Calculated properties

Formula	Space group	System	Functional	ZT_max (p-type, T = 900 K, κ_ph scaled from 300 K)
MgGeP2	I-42d	-	derived from AMSET without the carriers' screening of phonons (r2SCAN's bands fitted to HSE06's, with spin-orbit coupling), and from the phonons' Boltzmann equation (r2SCAN)	0.252
TiGe2O6	C2/c	-	derived from AMSET without the carriers' screening of phonons (r2SCAN's bands fitted to HSE06's, with spin-orbit coupling), and from the phonons' Boltzmann equation (r2SCAN)	0.1335
chalcopyrite zinc silicon diarsenide	-	-	derived from AMSET without the carriers' screening of phonons (r2SCAN's bands fitted to HSE06's, with spin-orbit coupling), and from the phonons' Boltzmann equation (r2SCAN)	0.519
CuZn2AlTe4	I-42m	-	derived from AMSET without the carriers' screening of phonons (r2SCAN's bands fitted to HSE06's, with spin-orbit coupling), and from the phonons' Boltzmann equation (r2SCAN+rVV10)	0.468
Mg2ZnBN3	P63/mmc	-	derived from AMSET without the carriers' screening of phonons (r2SCAN's bands fitted to HSE06's, with spin-orbit coupling), and from the phonons' Boltzmann equation (r2SCAN)	0.080
BaSnS3	Pnma	-	derived from AMSET without the carriers' screening of phonons (r2SCAN's bands fitted to HSE06's, with spin-orbit coupling), and from the phonons' Boltzmann equation (r2SCAN+rVV10)	0.393
Si2BP	I-42d	-	derived from AMSET without the carriers' screening of phonons (r2SCAN's bands fitted to HSE06's, with spin-orbit coupling), and from the phonons' Boltzmann equation (r2SCAN)	0.145
wurtzite-derived Mg2SbN3	-	-	derived from AMSET without the carriers' screening of phonons (r2SCAN's bands fitted to HSE06's, with spin-orbit coupling), and from the phonons' Boltzmann equation (r2SCAN+rVV10)	0.0284
Ba3BiBO3	P63/mmc	-	derived from AMSET without the carriers' screening of phonons (r2SCAN's bands fitted to HSE06's, with spin-orbit coupling), and from the phonons' Boltzmann equation (r2SCAN+rVV10)	0.462
ordered Mg0.75Zn0.25O	Pmn21	-	derived from AMSET without the carriers' screening of phonons (r2SCAN's bands fitted to HSE06's, with spin-orbit coupling), and from the phonons' Boltzmann equation (r2SCAN)	0.0113
ordered In0.75Al0.25P	I-42m	temperature: 300	derived from AMSET without the carriers' screening of phonons (r2SCAN's bands fitted to HSE06's, with spin-orbit coupling), and from the phonons' Boltzmann equation (r2SCAN+rVV10)	0.375
In4(P2S6)3	P21/c	-	derived from AMSET without the carriers' screening of phonons (r2SCAN's bands fitted to HSE06's, with spin-orbit coupling), and from the phonons' Boltzmann equation (r2SCAN+rVV10)	0.202
ordered Mg0.125Zn0.875O	P3m1	-	derived from AMSET without the carriers' screening of phonons (r2SCAN's bands fitted to HSE06's, with spin-orbit coupling), and from the phonons' Boltzmann equation (r2SCAN)	0.073
rhombohedral Al4C3	R-3m	-	derived from AMSET without the carriers' screening of phonons (r2SCAN's bands fitted to HSE06's, with spin-orbit coupling), and from the phonons' Boltzmann equation (r2SCAN+rVV10)	0.12
Mg2ZnSeS2	Cmc21	-	derived from AMSET without the carriers' screening of phonons (r2SCAN's bands fitted to HSE06's, with spin-orbit coupling), and from the phonons' Boltzmann equation (r2SCAN+rVV10)	0.123
barium indium oxide	Ima2	-	derived from AMSET without the carriers' screening of phonons (r2SCAN's bands fitted to HSE06's, with spin-orbit coupling), and from the phonons' Boltzmann equation (r2SCAN)	0.173
ordered Mg0.5Zn0.5S	P-4m2	-	derived from AMSET without the carriers' screening of phonons (r2SCAN's bands fitted to HSE06's, with spin-orbit coupling), and from the phonons' Boltzmann equation (r2SCAN+rVV10)	0.238
TeSe3O	P1	-	derived from AMSET without the carriers' screening of phonons (r2SCAN's bands fitted to HSE06's, with spin-orbit coupling), and from the phonons' Boltzmann equation (r2SCAN+rVV10)	0.7
HgBe2Te3	Cc	-	derived from AMSET without the carriers' screening of phonons (r2SCAN's bands fitted to HSE06's, with spin-orbit coupling), and from the phonons' Boltzmann equation (r2SCAN)	0.91
PbSiO3	R-3	-	derived from AMSET without the carriers' screening of phonons (r2SCAN's bands fitted to HSE06's, with spin-orbit coupling), and from the phonons' Boltzmann equation (r2SCAN+rVV10)	0.0496
orthorhombic magnesium germanium nitride	Pna21	-	derived from AMSET without the carriers' screening of phonons (r2SCAN's bands fitted to HSE06's, with spin-orbit coupling), and from the phonons' Boltzmann equation (r2SCAN)	0.0168
Cd4BeS5	I-4	-	derived from AMSET without the carriers' screening of phonons (r2SCAN's bands fitted to HSE06's, with spin-orbit coupling), and from the phonons' Boltzmann equation (r2SCAN+rVV10)	0.544
orthorhombic magnesium silicon nitride	-	temperature: 900, bands: hse06, carriers: holes, doping: 19	derived from AMSET without the carriers' screening of phonons (r2SCAN's bands fitted to HSE06's, with spin-orbit coupling), and from the phonons' Boltzmann equation (r2SCAN)	0.0265
Cu2MgSiS4	Pmn21	-	derived from AMSET without the carriers' screening of phonons (r2SCAN's bands fitted to HSE06's, with spin-orbit coupling), and from the phonons' Boltzmann equation (r2SCAN+rVV10)	0.422
Sr3P4	Fdd2	temperature: 900, bands: hse06, carriers: holes, doping: 19	derived from AMSET without the carriers' screening of phonons (r2SCAN's bands fitted to HSE06's, with spin-orbit coupling), and from the phonons' Boltzmann equation (r2SCAN)	0.564
Zn5In2S8	I-4m2	-	derived from AMSET without the carriers' screening of phonons (r2SCAN's bands fitted to HSE06's, with spin-orbit coupling), and from the phonons' Boltzmann equation (r2SCAN)	0.199
CuHg2AlTe4	Pmn21	-	derived from AMSET without the carriers' screening of phonons (r2SCAN's bands fitted to HSE06's, with spin-orbit coupling), and from the phonons' Boltzmann equation (r2SCAN+rVV10)	1.565
ordered Mg0.75Zn0.25Te	P-43m	-	derived from AMSET without the carriers' screening of phonons (r2SCAN's bands fitted to HSE06's, with spin-orbit coupling), and from the phonons' Boltzmann equation (r2SCAN+rVV10)	0.303
diantimony trisulfide	Pnma	-	derived from AMSET without the carriers' screening of phonons (r2SCAN's bands fitted to HSE06's, with spin-orbit coupling), and from the phonons' Boltzmann equation (r2SCAN+rVV10)	0.462
Ba3GaN3	P63/m	-	derived from AMSET without the carriers' screening of phonons (r2SCAN's bands fitted to HSE06's, with spin-orbit coupling), and from the phonons' Boltzmann equation (r2SCAN)	0.565
Sc2TiO5	Cmc21	-	derived from AMSET without the carriers' screening of phonons (r2SCAN's bands fitted to HSE06's, with spin-orbit coupling), and from the phonons' Boltzmann equation (r2SCAN+U)	0.081
NbBr2Cl2	Immm	-	derived from AMSET without the carriers' screening of phonons (r2SCAN's bands fitted to HSE06's, with spin-orbit coupling), and from the phonons' Boltzmann equation (r2SCAN+rVV10)	0.0157